Simulation summary

* perovskite SrTiO3/LaAlO3 (001) superlattice, 3 and 1 cation planes in turn, stress-free, space group P4bm, pseudocubic axes a ≤ b: PBEsol on r2SCAN+rVV10 geometries (remark: not checked against measurements) mean Born effective charge of O along a -3.00 e, mean Born effective charge of O along b -3.00 e, mean Born effective charge of O along c -2.85 e
* a (100) superlattice of rutile TiO2 and GeO2, 5 and 1 cation planes in turn, stress-free, space group P2/m, the ideal rutile cell's axes: PBEsol on r2SCAN+rVV10 geometries (remark: not checked against measurements) mean Born effective charge of O along a -2.87 e, mean Born effective charge of O along b -2.89 e, mean Born effective charge of O along c -3.56 e